1. GdRbSSe (space group No. 10): PBEsol average of the 6 shortest interatomic distances from the Rb site 3.355 Å